Computed values

According to PBE, Sn2ZnS2Se [P3m1] has a heat of formation of -0.4 eV per atom.
According to PBE, ZrO2 [P42/nmc] (-0.75% uniaxial strain along [110]) has a calculated bandgap energy of 4.1 eV. Measurements on unstrained ZrO2 (tetragonal, P42/nmc) find a band gap of 5.8 eV.
According to rigid-ion Morse (force field), ordered Ge0.5Si0.5O2 [Cc] (biaxial ε∥ = +1.6%, (001) plane) (remark: doubtful) has an average volume per atom of 18 Å^3/atom.
At the PBEsol level, 4H-Cu (+1.5% axial strain along [11-20] at fixed cross-section) (remark: without LO-TO splitting) shows a highest Γ-point phonon frequency of 274 cm^-1.
According to MACE-MPA-0 (machine-learned potential), Pb2SnTe4 [Ama2] has a heat of formation of -0.3 eV per atom.
At the MACE-MPA-0 (machine-learned potential) level, Ca2Cd2O3S [P4/mmm] shows an average volume per atom of 16 Å^3/atom.
At the LDA (VWN) level, CrBr2 [C2/m] (external pressure of 6 GPa) (remark: not the ground state) shows a maximum site-projected spin moment of 3.511 μB.
At the PBE+D3(BJ) level, SnPtS3Se [P3m1] (+0.8% biaxial strain in the (0001) plane) shows a lattice constant a of 3.674 Å, a c of 10.92 Å, a density of 6.361 g/cm^3, a mean distance to the closest neighbouring atom of 2.518 Å, a minimum first-shell distance around Pt of 2.417 Å and a longest Pt bond length in the first coordination shell of 2.422 Å.
At the rSCAN level, Pd3Fe [I4/mmm] (remark: doubtful: it includes the strain energy of another functional's geometry) shows a relative total energy (Pm-3m phase taken as zero) of 2.45 meV/atom.
At the MACE-MPA-0 (machine-learned potential) level, MnCoAl2 [P4/mmm] shows a heat of formation of -0.5 eV per atom.
At the r2SCAN+rVV10 level, ordered In0.2Al0.8Sb [R3m] (external pressure of 1 GPa) shows an average volume per atom of 30 Å^3/atom.
At the PBE level, ordered PbS0.5Se0.5 [P21/m] (+1.2% [001] uniaxial strain) shows a longest Pb bond length in the first coordination shell of 3.125 Å and an average strain perpendicular to the loading direction of -0.394 %.
According to PBEsol, TiO2 [P3121] (+2% (0001) biaxial strain, out-of-plane dimension fixed) has a calculated smallest direct gap of 3.272 eV. When unstrained TiO2 (anatase, I41/amd) is measured, the smallest direct gap is 3.5 eV.
At the r²SCAN level, ordered Sn0.5Ge0.5Pb2 [P3m1] (external pressure of 1 GPa) shows a density of states N(E) averaged over approximately EF ± 0.2 eV of 0.188 states/eV per atom.
According to PBE, K2MnPI [Ima2] (+3% (100) biaxial strain, out-of-plane dimension fixed) (remark: not the ground state; doubtful: the gap is so narrow that the bands may be inverted) has a hole eff. mass (directional harmonic avg.) of 2.549 m_0.
According to rigid-ion Morse (force field), CoNi3O4 [Cmmm] has an average volume per atom of 9 Å^3/atom.
According to PBEsol, rock-salt ZnO [Fm-3m] (biaxial ε∥ = -1%, (110) plane) has a total energy per atom referenced to zero strain of 2.249 meV/atom and an average in-plane stress (σxx + σyy)/2 (tensile > 0) of -2.991 GPa.
According to PET-OMat-S (machine-learned potential), MoSeO4 [P2/m] (external pressure of 7.5 GPa) has an average volume per atom of 12 Å^3/atom.
According to r²SCAN, Cs2RbNiF6 [C2/m] has a maximum site-projected spin moment of 1.010 μB.
According to PBE, cristobalite-type GeO2 [P41212] (biaxial ε∥ = +2%, (001) plane) has an out-of-plane strain ε⊥ for the (001) orientation of -1.034 %.
According to HSEsol, Ca2TiPbO6 [P4/mmm] has a calculated bandgap energy of 1.3 eV.
At the PBE level, RuCoNi2Si8 [P2/m] (remark: doubtful: it includes the strain energy of another functional's geometry) shows a heat of formation of -0.3 eV per atom.
According to r²SCAN, Cd2Be2ZnTe5 [R3m] has a density of 5.473 g/cm^3, a mean distance to the closest neighbouring atom of 2.569 Å, a lattice constant a of 4.304 Å, a c of 53.69 Å and an average Be-site bond length (4 nearest neighbors) of 2.549 Å.
At the rev-vdW-DF2 level, WMo3Se2Te6 [P3m1] (biaxial ε∥ = +1.5%, (0001) plane) shows a me* of 0.78 m_0.